First-principles data

At the r2SCAN+rVV10 level, the (100) surface of Dy2Se2S (Pnma) shows a surface energy per unit area of 0.75 J/m^2.
According to r²SCAN, the (112) surface of Mo3Al8 (C2/m) has a surface energy per unit area of 1.92 J/m^2.
At the r²SCAN level, the (010) surface of Y2Ni3Si5 (Ibam) (no spin) shows a surface energy per unit area of 1.53 J/m^2.
According to r²SCAN, a (010) slab of scandium indium nitride ScInN2 (No. 26) has a surface energy per unit area of 1.44 J/m^2.
According to r²SCAN, a (11-22) slab of bismuth manganese oxide BiMn2O6 (No. 162) has a surface energy per unit area of 0.81 J/m^2.
At the r2SCAN+rVV10 level, a (120) slab of Al2MgSiN4 (No. 31) shows a surface energy per unit area of 2.43 J/m^2.
According to r²SCAN, a (100) slab of Mg-Pd compound Mg6Pd (No. 63) has a surface energy per unit area of 0.88 J/m^2.
According to r2SCAN+rVV10, a (201) slab of dimorphite (tetraarsenic trisulfide) has a surface energy per unit area of 0.17 J/m^2.
According to r²SCAN, a (111) slab of Y-Mn-Ga-Al compound YMn4Ga4Al4 (No. 139) has a surface energy per unit area of 1.45 J/m^2.
At the PBEsol level, a (110) slab of Pd-In-Al compound Pd2InAl (No. 123) shows a surface energy per unit area of 1.20 J/m^2.
At the r²SCAN level, a (11-20) slab of glaserite-type Ru2NaRb3O8 shows a surface energy per unit area of 0.29 J/m^2.
At the r²SCAN level, the (01-18) surface of Sc3MgRh4 (R-3m) shows a surface energy per unit area of 1.85 J/m^2.